## single adatom of Ru on the Cu(100) substrate capped with one pseudomorphic Zn layer
RPBE results
remark: not checked against measurements; the adatom is metastable, as it's lower once it enters or rearranges the surface; the adatom is partly embedded, or the surface buckles under it; functionals disagree on its spin; the added element's arrangement is assumed
lowest-barrier direction's hop activation energy: 0.468 eV
surface exchange barrier: 0.449 eV

## single molybdenum atom on the (110) face of niobium
r2SCAN+rVV10 results
remark: this method missed its lab check on barriers
lowest-barrier direction's hop activation energy: 0.430 eV

## a single Ni adatom on bare θ-TaN(0001), ending in Ta
r2SCAN+rVV10 results
remark: this method missed its lab check on barriers; the program warned about an electronic state; the slab's magnetism may be an artefact
lowest-barrier direction's hop activation energy: 0.274 eV

## a single Sn adatom on Mo(110)
r2SCAN+rVV10 results
remark: this method missed its lab check on barriers
lowest-barrier direction's hop activation energy: 0.451 eV